Computed values

δ-HfN by GGA-PBEsol => mean density of states in a window of roughly ±0.2 eV centred on E_F 0.315 states/eV per atom, ⟨v_F⟩ 10.61 10⁵ m/s
rhombohedral WTi₃C₄ (space group R3̄m) by GFN1-xTB (tight binding) => volume 9.6 Å^3/atom
beta-Li₃AsO₄ by HSE06@PBE => computed E_g^dir 6.286 eV
orthorhombic Ga₃PNSb (space group Imm2) by PBE+D4 => volume 19.4 Å^3/atom